DFT results

formula; case; method; remark; quadrupole coupling C_Q of ¹⁷O [MHz]
InGaZnO₄ (amorphous); "O atom (bonded to 1 In, 1 Ga and 1 Zn; 3.06 Å from the defect) at interstitial H (charge +1; as a hydroxyl; nearest metals Zn at 2.3 Å, Zn at 2.3 Å, Zn at 2.6 Å, Zn at 2.6 Å and In at 2.8 Å)"; HSE06 on r²SCAN geometries; "such values missed their lab check; a learned potential made the glass"; 4.02